First-principles data

[DFT-PBE] InW3 (space group Fm-3m): bulk modulus = 232 GPa